Calculated properties

With r²SCAN, we obtain for Al1 Co2 Mg2 [Immm] a N_3d(E_F) of Co in states/(eV·Co atom) of 0.48 and a N_3p(E_F) of Al in states/(eV·Al atom) of 0.41. Calculations on Mg1 Y1 Zn5 [Pnma] with r²SCAN yield a N_4d(E_F) of Y in states/(eV·Y atom) of 1.07 and a N_3d(E_F) of Zn in states/(eV·Zn atom) of 0.009. With r²SCAN, we obtain for C3 Hf2 Sn3 Zr4 [C2/c] a N_5d(E_F) of Hf in states/(eV·Hf atom) of 0.48, a N_4d(E_F) of Zr in states/(eV·Zr atom) of 0.58, a N_5s(E_F) of Sn in states/(eV·Sn atom) of 0.023, a N_5p(E_F) of Sn in states/(eV·Sn atom) of 0.22 and a N_2p(E_F) of C in states/(eV·C atom) of 0.057. With r²SCAN, we obtain for Mg2Zn2Ga7 [C2/m] a N_3d(E_F) of Zn in states/(eV·Zn atom) of 0.009, a N_4s(E_F) of Ga in states/(eV·Ga atom) of 0.079 and a N_4p(E_F) of Ga in states/(eV·Ga atom) of 0.29. With r²SCAN, we obtain for Ni11 Si1 Y1 [C2/m] a N_4d(E_F) of Y in states/(eV·Y atom) of 0.26, a N_3d(E_F) of Ni in states/(eV·Ni atom) of 1.08 and a N_3p(E_F) of Si in states/(eV·Si atom) of 0.26. With r²SCAN, we obtain for PrPt4B [P6/mmm] a N_5d(E_F) of Pr in states/(eV·Pr atom) of 0.39, a N_5d(E_F) of Pt in states/(eV·Pt atom) of 0.19 and a N_2p(E_F) of B in states/(eV·B atom) of 0.17. With r²SCAN, we obtain for Rh5 Ti1 Zr6 [Immm] a N_4d(E_F) of Zr in states/(eV·Zr atom) of 0.79, a N_3d(E_F) of Ti in states/(eV·Ti atom) of 0.63 and a N_4d(E_F) of Rh in states/(eV·Rh atom) of 0.60. Calculations on Mg1 Ni6 W1 [P4/mmm] with r²SCAN yield a N_5d(E_F) of W in states/(eV·W atom) of 0.41 and a N_3d(E_F) of Ni in states/(eV·Ni atom) of 0.12. Calculations on Cu3 Ga5 Sr2 [Ibam] with r²SCAN yield a N_4d(E_F) of Sr in states/(eV·Sr atom) of 0.43, a N_3d(E_F) of Cu in states/(eV·Cu atom) of 0.10, a N_4s(E_F) of Ga in states/(eV·Ga atom) of 0.043 and a N_4p(E_F) of Ga in states/(eV·Ga atom) of 0.41. With r²SCAN, we obtain for Co6 Ni1 Rh1 [P6̄m2] a N_3d(E_F) of Co in states/(eV·Co atom) of 0.76, a N_3d(E_F) of Ni in states/(eV·Ni atom) of 0.70 and a N_4d(E_F) of Rh in states/(eV·Rh atom) of 0.64. With r²SCAN, we obtain for ordered Zr₀.₅Ti₀.₅Rh₃ [P6₃/mmc] a N_4d(E_F) of Zr in states/(eV·Zr atom) of 0.68, a N_3d(E_F) of Ti in states/(eV·Ti atom) of 1.16 and a N_4d(E_F) of Rh in states/(eV·Rh atom) of 0.79. Calculations on Cu1 Fe2 Rh1 [Cmmm] with r²SCAN yield a N_3d(E_F) of Fe in states/(eV·Fe atom) of 0.68, a N_4d(E_F) of Rh in states/(eV·Rh atom) of 0.34 and a N_3d(E_F) of Cu in states/(eV·Cu atom) of 0.10.